amorphous In-Ga-Zn oxide (In:Ga:Zn = 1:3:6), O atom (bonded to 1 In, 1 Ga and 1 Zn; to 1 In, 1 Ga and 2 Zn without the defect; 3.40 Å from the defect) at an O vacancy (charge +2; the missing O was bonded to 3 In and 1 Zn; nearest metals Zn at 2.4 Å, In at 2.4 Å, In at 2.5 Å, In at 2.7 Å and In at 2.9 Å); LAK on r2SCAN geometries (remark: such values missed their lab check; a learned potential made the glass; includes a lasting rearrangement of the glass); nuclear quadrupole coupling constant C_Q of ¹⁷O 4.59 MHz
reaction Sc(Me-amd)Cp2* → Sc(Me-amd)(Cp)* + (Cp)* on Al/Sc-terminated Al3Sc(111), Me-amd: N,N'-dimethylacetamidinate; optB88-vdW//rev-vdW-DF2 (remark: this method puts whole depositions too far uphill); reaction energy with each species adsorbed separately -1.11 eV